With PBE0-D3(BJ)/SMD//B3LYP-D4, we obtain for the aqueous reaction between the NH2O⁻ anion and Si(OH)3-CH2SiH3 (a cluster analogue of SiC or SiCO) that breaks the Si–C linkage (3 further explicit waters, etchant at 1 mol/L, associative path) (remark: this method missed its lab check; the change with temperature is unreliable; B3LYP-D4 and ωB97M-V disagree, so the saddle may be misplaced) a log₁₀(k_TST/s⁻¹) per bond (80 °C, [etchant] = 1 M) of -7.0.